Computed values

r²SCAN gives NiP2 (I4/mmm) a density of 3.60 g/cm³, an energy above competing phases of 234 meV/atom and a cohesive energy of 4.01 eV/atom. As measured, NiP2 (C2/c) has a density of 4.62 g/cm³. HSE predicts that Li₂Mg₅B₄N₈ (I222) has a computed band gap of 3.85 eV. r²SCAN+U predicts that NaMnCrBr6 (F-43m) has a volume of 30.7 Å³ per atom. r²SCAN+U predicts that CoBrCl (Pmn2₁) has a magnetic moment of 0.00 μB per atom. r²SCAN gives HSi₂O₃F (C2) a formation energy of -2.52 eV per atom. r²SCAN+U gives VO (Amm2) a largest atomic moment of 2.15 μB, a magnetisation of 0.00 T and a lead of parallel spins over the best other order of -450 meV per magnetic atom. GGA-PBE gives KMnMoF₆ (F4̄3m) a volume of 16.3 Å³ per atom. r²SCAN predicts that Ac2CuIn (P4/mmm) has a formation energy of -0.30 eV per atom.